First-principles data

compound  space group  theory  linear strain along a (%) per 1% increase in volume  Δc/c (%) per 1% ΔV/V
gamma-GaSe  R3m  r²SCAN+rVV10  0.14  0.73
stannite Ag2ZnSnTe4  -  r²SCAN+rVV10  0.36  0.28